First-principles data

r2SCAN meta-GGA predicts that a neutral Al-on-Zn antisite in Zn3Al2Te6 (R3) (33-atom cell, from the pure elements) has a formation energy of 1.37 eV.
r²SCAN+SOC predicts that a neutral Al-on-Ti antisite in Zr2TiAl3 (P63/mmc) (36-atom cell, from the pure elements) has a formation energy of -1.05 eV.
DFT (PBEsol) gives the neutral Ge vacancy (VGe) (site 5 of 7) in ordered Ge3.5Si1.5C2 (#8) (supercell size: 42 atoms, reference: pure elements) a formation energy of -1.28 eV.
DFT (PBEsol) predicts that the neutral C vacancy (VC) (site 1 of 4) in Hf6TiC7 (#166) (supercell size: 42 atoms, reference: pure elements) (remark: doubtful: it relaxed to a cell whose proportions differ from the given one's by over 8%) has a formation energy of 0.78 eV.
DFT (PBEsol) gives the neutral Zr vacancy (VZr) (next to 2 Ge and 2 Si) in Zr3GeSi (#12) (supercell size: 30 atoms, reference: pure elements) a formation energy of 3.38 eV.
HSE06 hybrid DFT predicts that neutral Pt on the Ag site (PtAg) in PtAgCu6 (#123) (supercell size: 32 atoms, reference: pure elements) (remark: doubtful: it includes the strain energy of another functional's geometry) has a formation energy of -1.12 eV.
r2SCAN meta-GGA predicts that neutral Si on the Co site (SiCo) (next to 2 Hf and 6 Si) in Hf3Co2Ni2Si5 (#25) (supercell size: 24 atoms, reference: pure elements) has a formation energy of 0.52 eV.
DFT (PBEsol) gives the neutral Pt vacancy (VPt) in PtPd3Al3Ge (#146) (supercell size: 32 atoms, reference: pure elements) a formation energy of 2.22 eV.
PET-MAD-S 1.6 (machine-learned potential) predicts that neutral Hf on the Nb site (HfNb) in K3HfNb2O9 (#164) (supercell size: 30 atoms, reference: pure elements) has a formation energy of 0.52 eV.
HSE06 hybrid DFT predicts that a neutral Zr vacancy (site 1 of 3) in Zr3Ta2Ti3Si8 (Pm) (32-atom cell, from the pure elements) (remark: doubtful: it includes the strain energy of another functional's geometry) has a formation energy of 3.51 eV.
AM05 gives the neutral Pb vacancy (VPb) (site 4 of 7) in Pb7S5SeTe (#8) (supercell size: 42 atoms, reference: pure elements) (remark: doubtful: it includes the strain energy of another functional's geometry) a formation energy of 2.36 eV.
MACE-MPA-0 (machine-learned potential) gives neutral Au on the Hf site (AuHf) in Hf2Au8Zn (#12) (supercell size: 33 atoms, reference: pure elements) a formation energy of 1.89 eV.
DFT (PBEsol) gives neutral Ge on the Se site (GeSe) in LaYGeSe (#160) (supercell size: 28 atoms, reference: pure elements) a formation energy of 2.89 eV.
DFT (PBEsol) predicts that the neutral As vacancy (VAs) (site 3 of 3) in In5Ga2P4As3 (#8) (supercell size: 42 atoms, reference: pure elements) (remark: doubtful) has a formation energy of 2.03 eV.
SevenNet-l3i5 (machine-learned potential) predicts that a neutral H interstitial (H(i)) in HfZn8 (#139) (27-atom simulation cell, Hf-rich chemical potentials) has a formation energy of 0.30 eV.
HSE06 hybrid DFT gives neutral interstitial Pt (Pt(i)) in La2ScPt3Si4 (#115) (supercell size: 30 atoms, reference: pure elements) (remark: doubtful: it includes the strain energy of another functional's geometry) a formation energy of 0.80 eV.
r2SCAN meta-GGA gives a neutral O interstitial (O(i)) in Sc3Ga (#221) (32-atom simulation cell, Sc-rich chemical potentials) a formation energy of -6.84 eV.
DFT-LDA gives a neutral F interstitial (F(i)) in Hf2ZrGeO8 (#121) (supercell size: 24 atoms, reference: pure elements) (remark: doubtful: it includes the strain energy of another functional's geometry) a formation energy of 0.36 eV.
PET-OMat-S+D3(BJ) (machine-learned potential) gives the neutral S vacancy (VS) (site 1 of 4) in Sn4GeS4Se6 (#156) (supercell size: 45 atoms, reference: pure elements) (remark: doubtful: the cell, or its vacuum, may be too small for this result) a formation energy of 0.00 eV.
DFT (PBEsol) predicts that the neutral Cr vacancy (VCr) in CrFe2GaC (#123) (supercell size: 30 atoms, reference: pure elements) has a formation energy of 1.24 eV.
DFT (PBEsol) predicts that a neutral B interstitial (B(i)) in SrPt4Ga2 (#136) (supercell size: 28 atoms, reference: pure elements) has a formation energy of 0.89 eV.
r²SCAN+D3(BJ) predicts that the neutral O vacancy (VO) (site 1 of 2) in K2AuAgO4 (#38) (supercell size: 32 atoms, reference: pure elements) (remark: doubtful: it relaxed to a cell whose proportions differ from the given one's by over 8%) has a formation energy of 1.91 eV.
PET-MAD-S 1.6 (machine-learned potential) predicts that a neutral Ca-on-Se antisite (next to 3 Ca and 3 La) in Ca3La5Se8 (R-3m) (32-atom cell, from the pure elements) has a formation energy of 7.41 eV.
MS-B86bl gives the neutral vanadium vacancy (Vac(V)) (next to 6 O) in MgV3O4F4 (#6) (supercell size: 24 atoms, reference: pure elements) (remark: doubtful: it includes the strain energy of another functional's geometry) a formation energy of 4.02 eV.
r²SCAN+SOC predicts that a neutral Sr vacancy in SrRhAuGa2 (P4/nmm) (30-atom cell, from the pure elements) (remark: doubtful: it includes the strain energy of another functional's geometry) has a formation energy of 3.80 eV.
MACE-MPA-0 (machine-learned potential) gives a neutral N interstitial (N(i)) in CrAu3 (#139) (32-atom simulation cell, Au-rich chemical potentials) a formation energy of 1.73 eV.
SevenNet-l3i5 (machine-learned potential) predicts that the neutral Al vacancy (VAl) (site 4 of 4) in Ga3Al4P6As (#160) (supercell size: 42 atoms, reference: pure elements) has a formation energy of 3.84 eV.
DFT (PBEsol) predicts that neutral Ag on the Si site (AgSi) in SrAg2Si2 (#139) (supercell size: 25 atoms, reference: pure elements) has a formation energy of 0.85 eV.
DFT (PBEsol) predicts that a neutral Ag vacancy (6-fold site) in Ca3Ag4Al7 (P-1) (28-atom cell, from the pure elements) has a formation energy of 1.20 eV.
PET-OMAD-S (machine-learned potential) gives the neutral Pd vacancy (VPd) (site 2 of 4) in Ca2Pd9Bi (#123) (supercell size: 24 atoms, reference: pure elements) a formation energy of 0.83 eV.
r²SCAN+D3(BJ) predicts that neutral interstitial Cd (Cd(i)) in Cd7HgS6Te2 (#156) (supercell size: 48 atoms, reference: pure elements) has a formation energy of 1.75 eV.
vdW-DF-C09 gives the neutral Pt vacancy (VPt) (12-fold site) in Pt5TlAs (#123) (supercell size: 28 atoms, reference: pure elements) (remark: doubtful: it includes the strain energy of another functional's geometry) a formation energy of 0.62 eV.